First-principles data

Q: What does r2SCAN give for CsYCdSe₃ (space group Cmcm)?
A: The formation energy per atom is -1.61 eV atom⁻¹.

Task: estimate the r²SCAN+D4 result for YAlC (space group Cmcm).
Answer: layer exfoliation energy 218.8 meV/Å² and exfoliation energy per unit area without the van der Waals term 203.99 meV/Å²

Q: What does r2SCAN give for La₂Au₅Sn₃ (space group C2/c)?
A: The net magnetic moment μ is 0.00 μ_B/atom.

Q: What does r2SCAN give for the (100) face of ScPd₂Sn₂ (space group Pmmn)?
A: The work function φ is 4.27 eV.